Simulation summary

With PET-OMat-S (machine-learned potential), we obtain for tetragonal Mn1 O6 Sn1 Sr2 (I4/m) a lowest zone-centre optic mode frequency (negative when imaginary) of -43.50 1/cm. Calculations on AgAuCl4 (C2/c) with PET-OMAD-S+D3(BJ) (machine-learned potential) yield a lowest zone-centre optic mode frequency (negative when imaginary) of 28.87 1/cm. Calculations on Ba2SiS4 (P21/m) with SevenNet-l3i5 (machine-learned potential) yield a lowest zone-centre optic mode frequency (negative when imaginary) of 43.51 1/cm. Calculations on Mg4ZnSe5 (R3m) with DFT-r2SCAN yield a lowest zone-centre optic mode frequency (negative when imaginary) of 34.20 1/cm, an average high-frequency dielectric constant of 4.638, a directionally averaged long-wavelength refractive index of 2.154 and a refractive index difference ne − no of -0.033.